{"compound": "InGaZnO4 in the amorphous state", "system": "Zn atom (bonded to 4 O and 1 H; to 3 O without the defect; 2.02 Å from the defect) at an O vacancy holding one H (charge +1; as H on metal; the missing O was bonded to 1 Ga and 2 Zn; nearest metals Zn at 1.9 Å, Zn at 2.1 Å, Ga at 2.1 Å, Zn at 2.8 Å and In at 3.3 Å)", "method": "r2SCAN", "remark": "such values missed their lab check; a learned potential made the glass; includes a lasting rearrangement of the glass", "quadrupole coupling C_Q of ⁶⁷Zn [MHz]": 17.5, "field-gradient asymmetry η": 0.57}